When RbV₄O₁₀ (0 0 1) (space group P1̄) is calculated with DFT-r2SCAN, the work function φ is 5.35 eV.
When ZrIrPt₂ (1 1 1) (space group P4/mmm) is calculated with DFT-r2SCAN, the work function φ is 5.01 eV.
We ran r²SCAN+rVV10 on PtTe₈ (0001) (space group R3̄) and found that its work function φ is 4.88 eV.
When AcO (011̄2) (space group R3̄m) is calculated with r²SCAN+rVV10, the work function φ is 2.95 eV.
When Zr₂₁S₈ (0 0 1) (space group I4/m) is calculated with DFT-r2SCAN, the work function φ is 3.13 eV.
We ran DFT-r2SCAN on MoNiPd (0 1 3) (space group Pmmn) (non-spin-polarized) and found that its work function φ is 4.78 eV.
We ran DFT-r2SCAN on Mg₂Zn (21̄1̄1) (space group P3̄) and found that its work function φ is 3.91 eV.
We ran DFT-r2SCAN on AcNi₂As₂ (0 1 0) (space group Pnma) (non-spin-polarized) and found that its work function φ is 3.82 eV.
When MgCr₃N₄ (1 0 0) (space group P2₁/m) is calculated with DFT-r2SCAN, the work function φ is 3.82 eV.
We ran DFT-r2SCAN on Ga₃Al₅Ge₆SiAs₉ (0 1 0) (space group Cm) and found that its work function φ is 4.23 eV.
We ran DFT-r2SCAN on the (111) surface of HfTa2C3 (space group P4/nmm) and found that its work function φ is 3.36 eV.
When HfCd (0 6 1) (space group Cmcm) is calculated with DFT-PBEsol, the work function φ is 3.86 eV.
We ran DFT-r2SCAN on PdAl₃ (1 3 0) (space group Cmcm) and found that its work function φ is 4.45 eV.
We ran DFT-r2SCAN on MnAuHg (0 0 1) (space group P4/nmm) and found that its work function φ is 4.46 eV.
When ThPt₁₂ (1 1 0) (space group I4/mmm) is calculated with DFT-PBEsol, the work function φ is 5.80 eV.
When Rh₉As₈ (1 1 0) (space group Fm3̄m) is calculated with r²SCAN+rVV10, the work function φ is 4.78 eV.